Computed values

Calculations on the reaction O-H* + Mo(NtBu)2(NMe2)2 → O-Mo(NtBu)2(NMe2)* + HNMe2 (Mo(NtBu)2(NMe2)2 = bis(tert-butylimido)bis(dimethylamido)molybdenum) on amorphous HfO<sub>2</sub> with 6.7 OH/nm² (2.39 nm² cell) with ωB97M-V//r2SCAN+rVV10 (remark: not checked against measurements; one patch of a glass that a learned potential made) yield a reaction energy with the products still adsorbed, referenced to the separated reactants of -2.49 eV, a net reaction energy with reactants and products at infinite separation of -1.40 eV and an E<sub>des</sub> of the gaseous product of 1.09 eV.

Calculations on the reaction F* + MoOCl4 → MoOFCl4* (bound by one of its O in the place of that F) on amorphous SiO2 with 4.1 F per nm² (1.45 nm² cell) with optB88-vdW//r2SCAN+rVV10 (remark: not checked against measurements; one patch of a glass that a learned potential made; the slab has a lower form) yield a reaction energy with the products still adsorbed, referenced to the separated reactants of -0.12 eV.

Calculations on the reaction Mo(CO)6 → Mo(CO)5* + CO* at a full inhibitor layer of benzotriazole (bound by benzotriazole → C6H4N3* + ½ H2; 5.0 per nm²), less one molecule per cell, on bare TiN(100) surface (1.78 nm² cell) with optB88-vdW//r2SCAN+rVV10 (remark: not checked against measurements; a structure isn't fully relaxed) yield a reaction energy with the products still adsorbed, referenced to the separated reactants of 1.46 eV.